Simulation summary

CoNi3Si8 [Cmmm] (-0.5% biaxial strain in the (001) plane) was studied in WC, where its calculated band gap equals 0.00 eV.